{"formula": "Sm3NiSi2", "sg": "Pnma", "xc": "r²SCAN", "avg. imaginary dielectric constant from band-to-band transitions (800–2500 nm)": 26.3, "mean absorption cross section per unit volume of a small sphere in water at wavelengths from 700 to 1350 nm [μm² per μm³]": 5.1, "mean absorption cross section per unit volume of a small sphere in water at wavelengths from 400 to 700 nm [μm² per μm³]": 17.1}
{"formula": "Ca5Ge2N6", "sg": "C2/c", "case": "(11-2) surface", "xc": "r²SCAN", "VBM depth below vacuum [eV]": 3.5}
{"formula": "O6Sr2TaY", "sg": "P2_1/c, no. 14", "xc": "r2SCAN+rVV10", "heat of formation [eV atom⁻¹]": -3.5}
{"formula": "HfNTi(0001)", "sg": "P3m1, no. 156", "xc": "r²SCAN", "surface energy [J m-2]": 2.3}
{"formula": "Ni7Pr2", "sg": "R-3m, no. 166", "xc": "r²SCAN", "D_calc [g/cm3]": 8.78, "signed distance to the hull of all other phases (positive above) [meV per atom]": -1, "DOS at EF [per eV per atom]": 0.75}
{"formula": "Cu2O2Sr", "sg": "I4_1/amd, no. 141", "xc": "r²SCAN", "D_calc [g/cm3]": 5.61, "signed distance to the hull of all other phases (positive above) [meV per atom]": 28, "atomization energy per atom [eV atom⁻¹]": 4.57, "measured": "density 5.51 g/cm³ (single crystal, direct density measurement)"}
{"formula": "AsTe2Zr2(0001)", "sg": "R-3m, no. 166", "xc": "r2SCAN+D4", "surface energy [J m-2]": 0.1}
{"formula": "HNi6", "sg": "P-3m1, no. 164", "xc": "r²SCAN", "net magnetization [μ_B/atom]": 0.5}
{"formula": "MnFeSi", "sg": "P-3m1", "xc": "r2SCAN+DMFT at 600 K with a fixed double counting, paramagnetic, with an assumed rate for phonons", "electrical resistivity ρ of the paramagnetic phase at 600 K from DMFT [μΩ·cm]": 159, "S(600 K) from paramagnetic DMFT [uV/K]": 5}
{"formula": "Ba2Cl2Te", "sg": "P-3m1, no. 164", "xc": "Boltzmann equation in r2SCAN+rVV10", "ratio of largest to smallest principal lattice thermal conductivity at 300 K from the phonon Boltzmann equation at the r²SCAN level": 1.09, "lowest principal lattice thermal conductivity at 300 K from the phonon Boltzmann equation with r2SCAN force constants [W/(m·K)]": 3.15, "mean fractional phonon linewidth ⟨Γ/ω⟩ at T = 300 K from vdW-corrected r²SCAN [%]": 1.7, "orientation-averaged phonon thermal conductivity at 300 K from r²SCAN Boltzmann transport calculations [W/(m·K)]": 3.24}
{"formula": "Ag2CdSnTe4(001)", "sg": "I-42m, no. 121", "xc": "r²SCAN", "remark": "may be polar", "surface energy [J m-2]": 0.6}
{"formula": "CaY2Se3", "sg": "P-3m1", "xc": "r²SCAN", "D_calc [g/cm3]": 5.12, "signed distance to the hull of all other phases (positive above) [meV per atom]": -3, "atomization energy per atom [eV atom⁻¹]": 5.11, "DOS at EF [per eV per atom]": 0.31}